When ScNi (Pm-3m, #221) (r2SCAN-optimized geometry) is calculated with HSE06 + Boltzmann transport with a constant mean free path (remark: not checked against measurements), the transverse Lorentz-force magnetoresistance Δρ/ρ (mean over three axes, B × MFP = 100 T nm) is 0.39 %, the transverse Lorentz-force magnetoresistance Δρ/ρ (mean over three axes, B × MFP = 1000 T nm) is 13 %, the orbital LMR at B × MFP = 100 T nm (mean of three axes) is 0.28 % and the orbital LMR at B × MFP = 1000 T nm (mean of three axes) is 8.3 %. We ran LAK + Boltzmann transport with a constant mean free path on Y3Ge4 (Cmcm) (r2SCAN structure, axes a < b < c) (remark: not checked against measurements) and found that its transverse Lorentz-force magnetoresistance Δρ/ρ (mean over three axes, B × MFP = 100 T nm) is 1.7 %, its transverse Lorentz-force magnetoresistance Δρ/ρ (mean over three axes, B × MFP = 1000 T nm) is 40 %, its orbital LMR at B × MFP = 100 T nm (mean of three axes) is 0.69 % and its orbital LMR at B × MFP = 1000 T nm (mean of three axes) is 9.1 %. When LuIr3B2 (P6/mmm) (r2SCAN structure) is calculated with r2SCAN + Boltzmann transport with a constant mean free path (remark: not checked against measurements), the transverse Lorentz-force magnetoresistance Δρ/ρ (mean over three axes, B × MFP = 100 T nm) is 2.0 %, the transverse Lorentz-force magnetoresistance Δρ/ρ (mean over three axes, B × MFP = 1000 T nm) is 47 %, the orbital LMR at B × MFP = 100 T nm (mean of three axes) is 0.88 % and the orbital LMR at B × MFP = 1000 T nm (mean of three axes) is 13 %. We ran PBEsol + Boltzmann transport with a constant mean free path on CaCu2Sn2 (C2/m) (r2SCAN structure, axes b < c < a) (remark: not checked against measurements) and found that its transverse Lorentz-force magnetoresistance Δρ/ρ (mean over three axes, B × MFP = 100 T nm) is 1.2 %, its transverse Lorentz-force magnetoresistance Δρ/ρ (mean over three axes, B × MFP = 1000 T nm) is 34 %, its orbital LMR at B × MFP = 100 T nm (mean of three axes) is 0.51 % and its orbital LMR at B × MFP = 1000 T nm (mean of three axes) is 15 %. We ran r2SCAN + Boltzmann transport with a constant mean free path on CsCl-type LaIn (Pm-3m) (r2SCAN structure) (remark: not checked against measurements; the lattice has imaginary phonons at 295 K in one or more functionals) and found that its transverse Lorentz-force magnetoresistance Δρ/ρ (mean over three axes, B × MFP = 100 T nm) is 0.58 %, its transverse Lorentz-force magnetoresistance Δρ/ρ (mean over three axes, B × MFP = 1000 T nm) is 28 %, its orbital LMR at B × MFP = 100 T nm (mean of three axes) is 0.13 % and its orbital LMR at B × MFP = 1000 T nm (mean of three axes) is 3.2 %. We ran r2SCAN + spin-orbit coupling + Boltzmann transport with a constant mean free path on PtSbSe (P2_13, #198) (r2SCAN-optimized geometry) (remark: not checked against measurements) and found that its transverse Lorentz-force magnetoresistance Δρ/ρ (mean over three axes, B × MFP = 100 T nm) is 2.0 %, its transverse Lorentz-force magnetoresistance Δρ/ρ (mean over three axes, B × MFP = 1000 T nm) is 51 %, its orbital LMR at B × MFP = 100 T nm (mean of three axes) is 0.70 % and its orbital LMR at B × MFP = 1000 T nm (mean of three axes) is 15 %. When Sr3In4Pb (Cmcm, #63) (r2SCAN-optimized geometry with lattice parameters a < b < c) is calculated with r2SCAN + spin-orbit coupling + Boltzmann transport with a constant mean free path (remark: not checked against measurements), the transverse Lorentz-force magnetoresistance Δρ/ρ (mean over three axes, B × MFP = 100 T nm) is 4.9 %, the transverse Lorentz-force magnetoresistance Δρ/ρ (mean over three axes, B × MFP = 1000 T nm) is 140 %, the orbital LMR at B × MFP = 100 T nm (mean of three axes) is 1.1 % and the orbital LMR at B × MFP = 1000 T nm (mean of three axes) is 13 %. When SrIrGe3 (I4mm, #107) (r2SCAN-optimized geometry) is calculated with LAK + Boltzmann transport with a constant mean free path (remark: not checked against measurements), the transverse Lorentz-force magnetoresistance Δρ/ρ (mean over three axes, B × MFP = 100 T nm) is 0.70 %, the transverse Lorentz-force magnetoresistance Δρ/ρ (mean over three axes, B × MFP = 1000 T nm) is 28 %, the orbital LMR at B × MFP = 100 T nm (mean of three axes) is 0.27 % and the orbital LMR at B × MFP = 1000 T nm (mean of three axes) is 9.9 %. When CaGaGe (P6_3/mmc, #194) (r2SCAN-optimized geometry) is calculated with r2SCAN + Boltzmann transport with a constant mean free path (remark: not checked against measurements), the transverse Lorentz-force magnetoresistance Δρ/ρ (mean over three axes, B × MFP = 100 T nm) is 1.1 %, the transverse Lorentz-force magnetoresistance Δρ/ρ (mean over three axes, B × MFP = 1000 T nm) is 45 %, the orbital LMR at B × MFP = 100 T nm (mean of three axes) is 0.36 % and the orbital LMR at B × MFP = 1000 T nm (mean of three axes) is 12 %. When RbTe2O6 (Fd-3m, #227) (r2SCAN-optimized geometry) is calculated with r2SCAN + Boltzmann transport with a constant mean free path (remark: not checked against measurements; its Fermi surface is small, so slight doping could change this greatly), the transverse Lorentz-force magnetoresistance Δρ/ρ (mean over three axes, B × MFP = 100 T nm) is 8.7 %, the transverse Lorentz-force magnetoresistance Δρ/ρ (mean over three axes, B × MFP = 1000 T nm) is 290 %, the orbital LMR at B × MFP = 100 T nm (mean of three axes) is 1.1 % and the orbital LMR at B × MFP = 1000 T nm (mean of three axes) is 11 %. When CsK2 (P63/mmc) (r2SCAN structure) is calculated with PBEsol + Boltzmann transport with a constant mean free path (remark: not checked against measurements), the transverse Lorentz-force magnetoresistance Δρ/ρ (mean over three axes, B × MFP = 100 T nm) is 5.9 %, the transverse Lorentz-force magnetoresistance Δρ/ρ (mean over three axes, B × MFP = 1000 T nm) is 110 %, the orbital LMR at B × MFP = 100 T nm (mean of three axes) is 2.9 % and the orbital LMR at B × MFP = 1000 T nm (mean of three axes) is 38 %. When Na3Cu4S4 (Pbam, #55) (crystal structure from r2SCAN, cell edges c, a, b in order of increasing length) is calculated with r2SCAN + Boltzmann transport with a constant mean free path (remark: not checked against measurements), the transverse Lorentz-force magnetoresistance Δρ/ρ (mean over three axes, B × MFP = 100 T nm) is 1.3 %, the transverse Lorentz-force magnetoresistance Δρ/ρ (mean over three axes, B × MFP = 1000 T nm) is 46 %, the orbital LMR at B × MFP = 100 T nm (mean of three axes) is 0.81 % and the orbital LMR at B × MFP = 1000 T nm (mean of three axes) is 20 %. We ran LAK + Boltzmann transport with a constant mean free path on antiperovskite Y3InC (r2SCAN-optimized geometry) (remark: not checked against measurements; its Fermi surface is small, so slight doping could change this greatly) and found that its transverse Lorentz-force magnetoresistance Δρ/ρ (mean over three axes, B × MFP = 100 T nm) is 6.4 %, its transverse Lorentz-force magnetoresistance Δρ/ρ (mean over three axes, B × MFP = 1000 T nm) is 220 %, its orbital LMR at B × MFP = 100 T nm (mean of three axes) is 1.4 % and its orbital LMR at B × MFP = 1000 T nm (mean of three axes) is 12 %. We ran LAK + Boltzmann transport with a constant mean free path on Ta3Sn (Pm-3n) (r2SCAN structure) (remark: not checked against measurements) and found that its transverse Lorentz-force magnetoresistance Δρ/ρ (mean over three axes, B × MFP = 100 T nm) is 1.5 %, its transverse Lorentz-force magnetoresistance Δρ/ρ (mean over three axes, B × MFP = 1000 T nm) is 43 %, its orbital LMR at B × MFP = 100 T nm (mean of three axes) is 0.53 % and its orbital LMR at B × MFP = 1000 T nm (mean of three axes) is 9.4 %. We ran HSE06 + Boltzmann transport with a constant mean free path on B2 LiTl (r2SCAN-optimized geometry) (remark: not checked against measurements) and found that its transverse Lorentz-force magnetoresistance Δρ/ρ (mean over three axes, B × MFP = 100 T nm) is 0.95 %, its transverse Lorentz-force magnetoresistance Δρ/ρ (mean over three axes, B × MFP = 1000 T nm) is 28 %, its orbital LMR at B × MFP = 100 T nm (mean of three axes) is 0.56 % and its orbital LMR at B × MFP = 1000 T nm (mean of three axes) is 16 %. We ran PBEsol + Boltzmann transport with a constant mean free path on Pt5AgP (P4/mmm, #123) (r2SCAN-optimized geometry) (remark: not checked against measurements; the lattice has imaginary phonons at 295 K in one or more functionals) and found that its transverse Lorentz-force magnetoresistance Δρ/ρ (mean over three axes, B × MFP = 100 T nm) is 2.5 %, its transverse Lorentz-force magnetoresistance Δρ/ρ (mean over three axes, B × MFP = 1000 T nm) is 59 %, its orbital LMR at B × MFP = 100 T nm (mean of three axes) is 0.86 % and its orbital LMR at B × MFP = 1000 T nm (mean of three axes) is 19 %. When Sc3GaC (Pm-3m, #221) (r2SCAN-optimized geometry) is calculated with r2SCAN + Boltzmann transport with a constant mean free path (remark: not checked against measurements; its Fermi surface is small, so slight doping could change this greatly), the transverse Lorentz-force magnetoresistance Δρ/ρ (mean over three axes, B × MFP = 100 T nm) is 5.7 %, the transverse Lorentz-force magnetoresistance Δρ/ρ (mean over three axes, B × MFP = 1000 T nm) is 200 %, the orbital LMR at B × MFP = 100 T nm (mean of three axes) is 1.4 % and the orbital LMR at B × MFP = 1000 T nm (mean of three axes) is 12 %. When Heusler ScCu2In (Fm-3m) (r2SCAN structure) is calculated with LAK + Boltzmann transport with a constant mean free path (remark: not checked against measurements), the transverse Lorentz-force magnetoresistance Δρ/ρ (mean over three axes, B × MFP = 100 T nm) is 0.91 %, the transverse Lorentz-force magnetoresistance Δρ/ρ (mean over three axes, B × MFP = 1000 T nm) is 44 %, the orbital LMR at B × MFP = 100 T nm (mean of three axes) is 0.43 % and the orbital LMR at B × MFP = 1000 T nm (mean of three axes) is 7.3 %. When LaNi2Al3 (Cmcm, #63) (DFT structure at the r2SCAN level, a axis longest and c shortest) is calculated with PBEsol + Boltzmann transport with a constant mean free path (remark: not checked against measurements), the transverse Lorentz-force magnetoresistance Δρ/ρ (mean over three axes, B × MFP = 100 T nm) is 2.3 %, the transverse Lorentz-force magnetoresistance Δρ/ρ (mean over three axes, B × MFP = 1000 T nm) is 55 %, the orbital LMR at B × MFP = 100 T nm (mean of three axes) is 1.4 % and the orbital LMR at B × MFP = 1000 T nm (mean of three axes) is 22 %. When Li2Sb (P-62c, #190) (r2SCAN-optimized geometry) is calculated with PBEsol + Boltzmann transport with a constant mean free path (remark: not checked against measurements), the transverse Lorentz-force magnetoresistance Δρ/ρ (mean over three axes, B × MFP = 100 T nm) is 1.8 %, the transverse Lorentz-force magnetoresistance Δρ/ρ (mean over three axes, B × MFP = 1000 T nm) is 50 %, the orbital LMR at B × MFP = 100 T nm (mean of three axes) is 0.85 % and the orbital LMR at B × MFP = 1000 T nm (mean of three axes) is 20 %. We ran HSE06 + Boltzmann transport with a constant mean free path on LaIrSi3 (I4mm, #107) (r2SCAN-optimized geometry) (remark: not checked against measurements) and found that its transverse Lorentz-force magnetoresistance Δρ/ρ (mean over three axes, B × MFP = 100 T nm) is 0.81 %, its transverse Lorentz-force magnetoresistance Δρ/ρ (mean over three axes, B × MFP = 1000 T nm) is 31 %, its orbital LMR at B × MFP = 100 T nm (mean of three axes) is 0.29 % and its orbital LMR at B × MFP = 1000 T nm (mean of three axes) is 9.9 %. We ran PBEsol + Boltzmann transport with a constant mean free path on stannite Cu2HgSnTe4 (r2SCAN-optimized geometry) (remark: not checked against measurements; without dispersion, so weakly bound layers or chains may lie too far apart; its Fermi surface is small, so slight doping could change this greatly; it has a gap, or nearly one, in some functional, so may be no metal) and found that its transverse Lorentz-force magnetoresistance Δρ/ρ (mean over three axes, B × MFP = 100 T nm) is 4.6 %, its transverse Lorentz-force magnetoresistance Δρ/ρ (mean over three axes, B × MFP = 1000 T nm) is 190 %, its orbital LMR at B × MFP = 100 T nm (mean of three axes) is 1.9 % and its orbital LMR at B × MFP = 1000 T nm (mean of three axes) is 16 %. We ran LAK + Boltzmann transport with a constant mean free path on L10 CuAu (P4/mmm) (r2SCAN structure) (remark: not checked against measurements; the lattice has imaginary phonons at 295 K in one or more functionals) and found that its transverse Lorentz-force magnetoresistance Δρ/ρ (mean over three axes, B × MFP = 100 T nm) is 1.2 %, its transverse Lorentz-force magnetoresistance Δρ/ρ (mean over three axes, B × MFP = 1000 T nm) is 21 %, its orbital LMR at B × MFP = 100 T nm (mean of three axes) is 0.096 % and its orbital LMR at B × MFP = 1000 T nm (mean of three axes) is 1.7 %. When LaNi2In (Pmma, #51) (r²SCAN meta-GGA geometry, axes labelled c, a, b from longest to shortest) is calculated with r2SCAN + spin-orbit coupling + Boltzmann transport with a constant mean free path (remark: not checked against measurements), the transverse Lorentz-force magnetoresistance Δρ/ρ (mean over three axes, B × MFP = 100 T nm) is 2.3 %, the transverse Lorentz-force magnetoresistance Δρ/ρ (mean over three axes, B × MFP = 1000 T nm) is 56 %, the orbital LMR at B × MFP = 100 T nm (mean of three axes) is 0.91 % and the orbital LMR at B × MFP = 1000 T nm (mean of three axes) is 17 %. We ran PBEsol + Boltzmann transport with a constant mean free path on LaRhIn5 (P4/mmm, #123) (r2SCAN-optimized geometry) (remark: not checked against measurements) and found that its transverse Lorentz-force magnetoresistance Δρ/ρ (mean over three axes, B × MFP = 100 T nm) is 2.4 %, its transverse Lorentz-force magnetoresistance Δρ/ρ (mean over three axes, B × MFP = 1000 T nm) is 48 %, its orbital LMR at B × MFP = 100 T nm (mean of three axes) is 0.82 % and its orbital LMR at B × MFP = 1000 T nm (mean of three axes) is 13 %. We ran PBEsol + Boltzmann transport with a constant mean free path on ordered ZrSb0.5P0.5 (P6_3/mmc, #194) (r2SCAN-optimized geometry) (remark: not checked against measurements) and found that its transverse Lorentz-force magnetoresistance Δρ/ρ (mean over three axes, B × MFP = 100 T nm) is 4.8 %, its transverse Lorentz-force magnetoresistance Δρ/ρ (mean over three axes, B × MFP = 1000 T nm) is 110 %, its orbital LMR at B × MFP = 100 T nm (mean of three axes) is 2.9 % and its orbital LMR at B × MFP = 1000 T nm (mean of three axes) is 33 %. When SrAu3Al2 (Pnma, #62) (crystal structure from r²SCAN, cell edges b, c, a in order of increasing length) is calculated with HSE06 + Boltzmann transport with a constant mean free path (remark: not checked against measurements), the transverse Lorentz-force magnetoresistance Δρ/ρ (mean over three axes, B × MFP = 100 T nm) is 5.9 %, the transverse Lorentz-force magnetoresistance Δρ/ρ (mean over three axes, B × MFP = 1000 T nm) is 100 %, the orbital LMR at B × MFP = 100 T nm (mean of three axes) is 3.0 % and the orbital LMR at B × MFP = 1000 T nm (mean of three axes) is 45 %. When ZrCuSi2 (P4/nmm, #129) (r2SCAN-optimized geometry) is calculated with r2SCAN + spin-orbit coupling + Boltzmann transport with a constant mean free path (remark: not checked against measurements), the transverse Lorentz-force magnetoresistance Δρ/ρ (mean over three axes, B × MFP = 100 T nm) is 2.6 %, the transverse Lorentz-force magnetoresistance Δρ/ρ (mean over three axes, B × MFP = 1000 T nm) is 58 %, the orbital LMR at B × MFP = 100 T nm (mean of three axes) is 1.1 % and the orbital LMR at B × MFP = 1000 T nm (mean of three axes) is 17 %. We ran r2SCAN + Boltzmann transport with a constant mean free path on AlB2-type LuB2 (r2SCAN-optimized geometry) (remark: not checked against measurements) and found that its transverse Lorentz-force magnetoresistance Δρ/ρ (mean over three axes, B × MFP = 100 T nm) is 0.31 %, its transverse Lorentz-force magnetoresistance Δρ/ρ (mean over three axes, B × MFP = 1000 T nm) is 17 %, its orbital LMR at B × MFP = 100 T nm (mean of three axes) is 0.099 % and its orbital LMR at B × MFP = 1000 T nm (mean of three axes) is 6.3 %. We ran r2SCAN + spin-orbit coupling + Boltzmann transport with a constant mean free path on D023 Al3Zr (I4/mmm, #139) (r2SCAN-optimized geometry) (remark: not checked against measurements) and found that its transverse Lorentz-force magnetoresistance Δρ/ρ (mean over three axes, B × MFP = 100 T nm) is 1.2 %, its transverse Lorentz-force magnetoresistance Δρ/ρ (mean over three axes, B × MFP = 1000 T nm) is 41 %, its orbital LMR at B × MFP = 100 T nm (mean of three axes) is 0.55 % and its orbital LMR at B × MFP = 1000 T nm (mean of three axes) is 20 %. We ran r2SCAN + Boltzmann transport with a constant mean free path on YNiB4 (I4/mmm, #139) (r2SCAN-optimized geometry) (remark: not checked against measurements) and found that its transverse Lorentz-force magnetoresistance Δρ/ρ (mean over three axes, B × MFP = 100 T nm) is 2.3 %, its transverse Lorentz-force magnetoresistance Δρ/ρ (mean over three axes, B × MFP = 1000 T nm) is 49 %, its orbital LMR at B × MFP = 100 T nm (mean of three axes) is 1.0 % and its orbital LMR at B × MFP = 1000 T nm (mean of three axes) is 24 %. We ran r2SCAN + Boltzmann transport with a constant mean free path on Mg2Au (Pnma, #62) (r²SCAN meta-GGA geometry, axes labelled c, a, b from longest to shortest) (remark: not checked against measurements) and found that its transverse Lorentz-force magnetoresistance Δρ/ρ (mean over three axes, B × MFP = 100 T nm) is 4.0 %, its transverse Lorentz-force magnetoresistance Δρ/ρ (mean over three axes, B × MFP = 1000 T nm) is 67 %, its orbital LMR at B × MFP = 100 T nm (mean of three axes) is 2.4 % and its orbital LMR at B × MFP = 1000 T nm (mean of three axes) is 34 %.